Calculated properties

According to HSE06, Co₇Au₂ in P3̄1m has a calculated band gap Eg of 0.00 eV. At the LDA level, Ga₃Al₂P₄Sb in R3m shows a calculated band gap Eg of 0.00 eV. According to PBEsol, CuSc₄AlTe₈ in P4̄2m has a calculated band gap Eg of 0.79 eV. According to rSCAN, Hf5Pd in Cmmm has a calculated band gap Eg of 0.00 eV.